With rev-vdW-DF2, we obtain for adsorbed Ni(CO)4 on NiAl(110) (mixed Al/Ni termination, H precoverage 10.7 nm⁻²) (0.94 nm² cell) (remark: the layer rearranges into a higher form than its reference, and a lower one may exist) a shortest adsorbate-surface Ni-Ni bond length of 2.54 Å, a nearest surface Al distance from adsorbate Ni of 2.60 Å, a nearest surface Ni distance from adsorbate C of 1.81 Å, a longest intra-adsorbate Ni-C bond length of 2.13 Å and a longest intra-adsorbate C-O bond length of 1.17 Å.